DFT results

one iodine atom replacing a host atom 1.7 Å beneath the (100) face of ferromagnetic nickel | rev-vdW-DF2 (remark: a host atom moved far off its site; metastable, as the impurity lies over 1 eV lower away from the site) | signed vertical distance of I above the clean slab's top atoms -1.28 Å | off-site relaxation distance of iodine 0.41 Å | nearest-neighbor I–Ni distance 2.45 Å | QTAIM charge of I 0.12 e | change in the slab's magnetic moment -2.5 μB | maximum host-atom displacement 1.42 Å